DFT results

In2Ga2NSb3 (space group C2); HSE; theoretical gap between filled and empty levels: 0.000 eV
tetragonal ScNi2Ge3 (space group I4/mmm, tetragonal), (001) surface, d_slab = 11.9 Å; r²SCAN; work function: 5.11 eV
In2Ga2SSe3 (space group P1), neutral Ga vacancy (site 3 of 4), 32-atom cell, from the pure elements; HSE06+D3(BJ) (remark: doubtful: it includes the strain energy of another functional's geometry); formation energy: 2.93 eV
orthorhombic Ba2HgSbBi (space group Cmc2_1, orthorhombic); GGA-PBEsol; volume: 37.2 Å³ per atom
rhombohedral NiSnSb (space group R-3m, rhombohedral); SOGGA; density of states within about 0.4 eV of the Fermi level: 0.501 states/eV per atom
MgCdSeTe (space group R3m); r²SCAN; electron effective mass: 0.16 electron masses
trigonal Mo2C (space group P-31m, trigonal), manganese replacing molybdenum, substitution level 1/18; r²SCAN; density of states within about 0.4 eV of the Fermi level: 0.582 states/eV per atom; spin polarisation near the Fermi level: 3.43 %; net spin moment of the cell: 3.349 μB; largest spin moment on one atom: 3.129 μB
tetragonal Hf2MoRu (space group P4/mmm, tetragonal), (110) surface, d_slab = 6.8 Å; mBEEF; density of states within about 0.2 eV of the Fermi level: 1.260 states/eV per atom
cubic Ba2ScZrO6 (space group Fm-3m, cubic); HSE; density of states within about 0.4 eV of the Fermi level: 0.531 states/eV per atom
tetragonal NiAgAl2 (space group P4/mmm, tetragonal), iron replacing nickel, substitution level 1/8; OFR2; density of states within about 0.4 eV of the Fermi level: 0.293 states/eV per atom; spin polarisation near the Fermi level: -2.56 %; largest spin moment on one atom: 1.415 μB
Mg5VO6 (space group C2/m), (010) surface, 9.0 Å film; r²SCAN+D3(BJ)-ATM; work function: 3.25 eV
orthorhombic CdSn2S3 (space group Imm2, orthorhombic); HSE (remark: doubtful); theoretical smallest direct gap: 1.219 eV
monoclinic ordered Sc2S0.5Se2.5 (space group C2/m, monoclinic), neutral scandium vacancy (next to 1 S and 5 Se), 30-atom supercell; r²SCAN; density of states within about 0.4 eV of the Fermi level: 0.159 states/eV per atom
tetragonal Ca4In2O (space group I4_1/amd, tetragonal), magnesium replacing calcium (13-fold site), substitution level 1/16; SG4; density of states within about 0.4 eV of the Fermi level: 0.329 states/eV per atom
InGaAsSb (space group P2221); r²SCAN; volume: 28.7 Å³ per atom
La2FeMoCu2Al10 (space group C2); GGA-PBEsol; mean distance from Fe to its 7 nearest neighbours: 2.449 Å; mean distance from Mo to its 7 nearest neighbours: 2.574 Å
orthorhombic CuBiSF2 (space group Cmcm, orthorhombic), (110) surface, d_slab = 14.7 Å; AM05; ionization energy: 5.52 eV
tetragonal Cs2MgSnTe4 (space group I-42m, tetragonal), (100) surface, d_slab = 9.0 Å; GGA-PBEsol; electron affinity: 3.81 eV
monoclinic Ca2HgBr6 (space group C2/m, monoclinic), 2D sheet, layer count 4; HSE12s+SOC; theoretical band gap: 3.17 eV
rhombohedral Pd6AuSn12 (space group R-3, rhombohedral); r²SCAN+rVV10 (remark: doubtful); density of states within about 0.4 eV of the Fermi level: 0.459 states/eV per atom
tetragonal LuPb2 (space group I4/mmm, tetragonal), (100) surface, d_slab = 11.5 Å; HISS (remark: doubtful: it includes the strain energy of another functional's geometry); surface energy: 0.72 J/m²
Sn2NiF6, platinum replacing nickel in a sheet, substitution level 1/4; LDA+U; largest spin moment on one atom: 1.733 μB
monoclinic SbSBr (space group C2/m, monoclinic), neutral bromine vacancy, 36-atom supercell, referenced to the pure elements; r²SCAN (remark: doubtful: it includes the strain energy of another functional's geometry); formation energy: 2.33 eV
Ti5Co (space group P63/mmc), (10-10) surface, 4.7 Å film; HSE (remark: doubtful: it includes the strain energy of another functional's geometry); surface energy: 1.77 J/m²